Calculated properties

We ran vdW-DF3-opt1 on As$_{4}$Se$_{3}$ (tetraarsenic triselenide) (space group No. 166) and found that its elastic constant C44 is 41.01 GPa and its Poisson's ratio (Hill average) is 0.237. As measured, CaTiO3 (Pnma) has a Debye temperature of 750 K. As measured, CaTiO3 (orthorhombic, Pnma) has a longitudinal speed of sound of 8.84 km/s (polycrystal). As measured, CaTiO3 (perovskite, Pnma) has a Poisson's ratio of 0.25 and a transverse speed of sound of 5.07 km/s (isotropic aggregate value). We ran r2SCAN on CaTiO$_{3}$ (calcium titanium trioxide) (space group No. 148) and found that its elastic constant C44 is 62.83 GPa, its highest zone-centre vibration of the computed cell is 699.7 cm⁻¹, its Poisson's ratio (Hill average) is 0.309, its longitudinal speed of sound in a polycrystal is 8.046 km/s, its transverse speed of sound in a polycrystal is 4.232 km/s and its elastic Debye temperature is 612.4 K. We ran PET-MAD-S 1.6 (machine-learned potential) on AlSnO3 (space group P-31m) and found that its elastic constant C44 is 24.74 GPa, its Poisson's ratio (Hill average) is 0.316, its longitudinal speed of sound in a polycrystal is 6.170 km/s, its transverse speed of sound in a polycrystal is 3.200 km/s and its elastic Debye temperature is 443.2 K. When ZrVN (space group No. 156) is calculated with MACE-MPA-0 (machine-learned potential), the elastic constant C44 is 16.06 GPa, the Poisson's ratio (Hill average) is 0.392, the longitudinal speed of sound in a polycrystal is 5.314 km/s, the transverse speed of sound in a polycrystal is 2.244 km/s and the elastic Debye temperature is 318.8 K. We ran PBEsol on Sr2AgGa (space group Fm-3m) and found that its elastic constant C44 is 25.11 GPa, its Drude plasma energy (mean over directions) is 4.062 eV, its resistivity times mean free path, ρλ (mean over directions) is 16.11 10⁻¹⁶ Ω m², its Poisson's ratio (Hill average) is 0.282, its longitudinal speed of sound in a polycrystal is 3.300 km/s and its transverse speed of sound in a polycrystal is 1.819 km/s. We ran Stillinger-Weber (force field) on ZnHg$_{2}$SeTe$_{2}$ (space group No. 156) and found that its elastic constant C44 is 14.91 GPa, its Poisson's ratio (Hill average) is 0.341, its longitudinal speed of sound in a polycrystal is 3.103 km/s, its transverse speed of sound in a polycrystal is 1.525 km/s and its elastic Debye temperature is 164.1 K. We ran r2SCAN on Ta$_{2}$CrRu (space group No. 225) and found that its elastic constant C44 is 84.03 GPa, its Poisson's ratio (Hill average) is 0.311, its longitudinal speed of sound in a polycrystal is 5.393 km/s, its transverse speed of sound in a polycrystal is 2.824 km/s and its elastic Debye temperature is 379.8 K. When In5As4Sb (space group R3m) is calculated with PET-OMAD-S (machine-learned potential), the elastic constant C44 is 20.40 GPa, the Poisson's ratio (Hill average) is 0.297, the Vickers hardness (empirical estimate) is 3.474 GPa, the longitudinal speed of sound in a polycrystal is 3.770 km/s, the transverse speed of sound in a polycrystal is 2.026 km/s and the elastic Debye temperature is 218.0 K. When ordered SnS$_{0.2}$Se$_{0.8}$ (space group No. 139) is calculated with HSE06, the elastic constant C44 is 18.44 GPa, the Poisson's ratio (Hill average) is 0.257, the longitudinal speed of sound in a polycrystal is 4.009 km/s, the transverse speed of sound in a polycrystal is 2.293 km/s and the elastic Debye temperature is 254.0 K. Measurements on V (Im-3m) find a C44 of 42.6 GPa (bcc, 298 K), a Poisson's ratio of 0.36 (293 K), a longitudinal speed of sound of 6 km/s (polycrystal, 293 K), a transverse speed of sound of 2774 m/s (293 K) and a Debye temperature of 380 K (calorimetric, low-temperature limit). We ran PBEsol on V (vanadium metal) (space group No. 229) (R$\bar{3}$m starting geometry) and found that its elastic constant C44 is 20.53 GPa, its energy relative to the bcc structure is 0.95 meV/atom, its Poisson's ratio (Hill average) is 0.416, its longitudinal speed of sound in a polycrystal is 6.123 km/s, its transverse speed of sound in a polycrystal is 2.320 km/s and its elastic Debye temperature is 333.6 K. We ran PET-OMAD-S (machine-learned potential) on ZrW$_{2}$AlC$_{2}$ (space group No. 194) and found that its elastic constant C44 is 163.1 GPa, its Poisson's ratio (Hill average) is 0.250, its longitudinal speed of sound in a polycrystal is 5.945 km/s, its transverse speed of sound in a polycrystal is 3.431 km/s and its elastic Debye temperature is 484.3 K. When Mo$_{2}$Zn (space group No. 164) is calculated with SevenNet-l3i5 (machine-learned potential), the elastic constant C44 is 27.44 GPa, the Poisson's ratio (Hill average) is 0.407, the longitudinal speed of sound in a polycrystal is 4.971 km/s, the transverse speed of sound in a polycrystal is 1.969 km/s and the elastic Debye temperature is 266.9 K. When MgNbNi$_{2}$ (space group No. 123) is calculated with LDA, the elastic constant C44 is 103.4 GPa, the Poisson's ratio (Hill average) is 0.308, the longitudinal speed of sound in a polycrystal is 5.619 km/s, the transverse speed of sound in a polycrystal is 2.960 km/s and the elastic Debye temperature is 417.3 K. When SrGeSO$_{6}$ (space group No. 149) is calculated with SevenNet-l3i5 (machine-learned potential), the elastic constant C44 is 43.40 GPa, the Poisson's ratio (Hill average) is 0.295, the longitudinal speed of sound in a polycrystal is 6.547 km/s, the transverse speed of sound in a polycrystal is 3.529 km/s and the elastic Debye temperature is 509.9 K. We ran PET-OMat-S (machine-learned potential) on HfTi$_{2}$Hg$_{3}$ (space group No. 123) and found that its elastic constant C44 is 71.71 GPa, its Poisson's ratio (Hill average) is 0.372, its longitudinal speed of sound in a polycrystal is 3.449 km/s, its transverse speed of sound in a polycrystal is 1.556 km/s and its elastic Debye temperature is 193.6 K. We ran PET-MAD-S 1.6 (machine-learned potential) on Cs$_{2}$SrF$_{4}$ (space group No. 139) and found that its elastic constant C44 is 9.83 GPa, its Poisson's ratio (Hill average) is 0.309, its longitudinal speed of sound in a polycrystal is 3.552 km/s, its transverse speed of sound in a polycrystal is 1.866 km/s and its elastic Debye temperature is 215.3 K.